clean C54 TiSi$_{2}$(001) surface, surface Ti atom (bonded to 8 Si, and to As of the adsorbate; level with the adsorbate-free surface's top heavy atom) beside intact adsorbed AsH3, coverage = 0.64/nm2 by PBEsol ΔSCF on r2SCAN+rVV10 geometries (remark: its lab check passed, but had no case like this; the thin slab distorts; the surface is metastable, as it has a lower form; its calibration, in a metal, may not carry over; at best metastable, as a reacted form is lower) => core-level Ti 2p3/2 binding energy (from the Fermi level, calibrated to one measured line) 453.71 eV
clean (100) surface of TiN, surface Ti atom (bonded to 5 N; 0.2 Å below the surface's top heavy atom; one of 13 alike) by PBEsol ΔSCF on r2SCAN+rVV10 geometries (remark: its lab check passed, but had no case like this; its calibration, in a metal, may not carry over) => core-level Ti 2p3/2 binding energy (from the Fermi level, calibrated to one measured line) 454.79 eV